First-principles data

monoclinic ScBN₂ (space group #12), -2% uniaxial strain along [100] | GGA-PBEsol | volume: 9.0 Å³ per atom